Calculated properties

one HF molecule on free-standing monolayer h-BN with a 16-atom hole (four rings, fused as in pyrene) whose 10 rim atoms each carry one H, the relaxed defect's two sides differ, and one is called the upper, at the transition state for passing through / HSE06-D3(BJ) on r2SCAN+rVV10 geometries / computed zone-center energy gap in a periodic sheet of 122 atoms: 5.63 eV